DFT results

Formula & Symmetry & System & Functional & Remark & Result \\
\hline
CaCu2Al2 & P4/nmm & (100) surface, 8.3 Å film & DFT (r2SCAN) & - & computed E$_{g}$ 0.00 eV \\
Pb2HgSnTe4 & P2/m & - & DFT (PBEsol) & - & DOS near E$_{F}$ (about ±0.4 eV) 0.306 states/eV per atom \\
phi-AgIn$_{2}$ & I4/mcm & Ta incorporated on the Ag sublattice, sublattice concentration 1/8 & r2SCAN+D3(BJ)+SOC & - & substitution energy 1.45 eV \\
monoclinic LaAgSeTe & P2$_{1}$/c & I incorporated on the Te sublattice, sublattice concentration 1/8 & DFT (r2SCAN) & - & substitution energy 0.67 eV \\
RuCo2Ni2Al5 & Cm & - & MACE-MPA-0 (machine-learned potential) & - & frequency of the lowest Γ-point optical mode (negative values denote imaginary frequencies) 106.0 cm-1 \\
B3 beryllium sulfide & - & Sn incorporated on the Be sublattice, sublattice concentration 1/27 & rev-vdW-DF2 & doubtful: it includes the strain energy of another functional's geometry & substitution energy 4.91 eV \\
titanium monosilicide & - & thin film exposing the (010) face, approximately 8 Å thick, with Nb on the outermost Ti sites & DFT (LDA) & - & DOS near E$_{F}$ (about ±0.2 eV) 0.814 states/eV per atom \\
(100)-oriented orthorhombic TaNi$_{5}$ surface & Cmmm & 3.6 Å thick film & vdW-DF3-opt1 & - & DOS near E$_{F}$ (about ±0.2 eV) 1.063 states/eV per atom \\
orthorhombic HfCo$_{6}$Ga$_{5}$ & Cmmm & - & DFT (r2SCAN) & - & unit-cell parameter a 4.113 Å; lattice parameter b 12.33 Å; c-axis lattice parameter 5.810 Å; density 9.929 g/cm3; average nearest-neighbor distance 2.474 Å; smallest interatomic separation 2.451 Å \\
rhombohedral Mg$_{2}$Fe$_{3}$P & R-3m & In incorporated on the Mg sublattice, 6.25% In substitution & DFT (PBEsol) & not the ground state & DOS near E$_{F}$ (about ±0.4 eV) 0.759 states/eV per atom; near-E$_{F}$ spin polarization -36.94 %; net magnetic moment of the simulation cell (spin only) 37.18 Bohr magnetons; largest local spin magnetic moment μ$_{spin}$ 1.673 Bohr magnetons \\
rhombohedral Sb$_{4}$Te$_{3}$ & R-3m & Be incorporated on the Sb sublattice (6-fold site), sublattice concentration 1/16 & TM & - & substitution energy 0.18 eV \\
(010)-oriented orthorhombic Ba$_{2}$SnBi$_{2}$ surface & Immm & 11.1 Å thick film & hybrid DFT (HSE06) & - & DOS near E$_{F}$ (about ±0.2 eV) 0.432 states/eV per atom \\